{"compound": "Mo3ReS5Se3", "space_group": "Pm", "method": "PBE+D3(BJ)", "minimum first-shell distance around Re [Å]": 2.366, "longest Re–neighbour distance in the first coordination sphere [Å]": 2.508}